First-principles data

1. LaScAsTe [R3m]: LDA (VWN) near-Fermi-level density of states (DOS, window half-width ≈ 0.2 eV) 0.699 states/eV per atom, ⟨v_F⟩ 2.805 10⁵ m/s